Computed values

crystal & symmetry & system & theory & computed E_g [eV] & measured \\
\hline
CsGaS2-mC16 & - & under uniaxial strain of +0.5% in the [010] direction & PBE+D4 & 3.10 & - \\
Zr2Fe2AsI & R3m & - & rev-vdW-DF2 & 0.49 & - \\
ScGe2SbSe5 & P3m1 & - & DFT (LDA) & 0.58 & - \\
PbCaHf2O6 & #123 & under an applied pressure of 3 GPa & GW (G0W0@PBE) & 3.87 & - \\
In2GaAlN4 & P3m1 & - & HSE06@PBE & 1.51 & - \\
half-Heusler LiMgAs & - & - & HSE06@PBE & 2.01 & - \\
AgHfS2 & #160 & - & revPBE & 0.00 & - \\
W2S3Se & - & sheet & HSEsol & 2.38 & - \\
SrPbO2 & #123 & - & r2SCAN0 & 1.61 & - \\
InAl2P3 & #156 & fixed InAl2As3 cell & GW (G0W0@PBE) & 1.92 & - \\
CoNi3Si8 & #139 & - & DFT-r2SCAN & 0.00 & - \\
wurtzite AlP & #186 & under an applied pressure of 2 GPa & GW (G0W0@PBE) & 2.74 & AlP (F-43m) at ambient pressure: band gap = 2.49 eV (300 K, indirect) \\
InGaScAlSe6 & #146 & - & WC & 0.81 & - \\
Si5GeSb8 & Pm & +3% uniaxial strain along [100], other dimensions held & DFT-PBEsol & 0.00 & - \\
ordered Cd0.75Zn0.25Te0.5Se0.5 & #35 & (010)-plane biaxial strain: +0.5% & PBE0@PBE & 1.92 & - \\
ordered AlP0.4As0.6 & #8 & - & DFT-PBEsol & 1.32 & - \\
ZrTi2VC4 & #47 & (001)-plane biaxial strain: -1.2% & vdW-DF-cx & 0.00 & - \\
elpasolite Cs2NaLaCl6 & Fm-3m & - & PBE0@PBE & 7.28 & - \\
Mo2SSe3 & - & sheet, +0.8% uniaxial strain along a shortest lattice vector & HSE06@PBE & 2.09 & - \\
ordered Ge0.5SiSn0.5C & #156 & (0001)-plane biaxial strain: +3.6% & PBE+D3(BJ) & 0.00 & - \\
ordered WTe1.5S0.5 & - & atomically thin sheet, biaxially strained in plane by +1.5% & DFT-HSE06 & 1.62 & - \\
Mg4Zn3O7 & #8 & under uniaxial strain of -1.5% in the [001] direction & DFT (LDA) & 2.68 & - \\
Li2ClF & P4/mmm & +3% uniaxial strain along [100] & PBE+D3(BJ) & 6.50 & - \\
TiAl3O6 & R3 & - & DFT (LDA) & 0.00 & - \\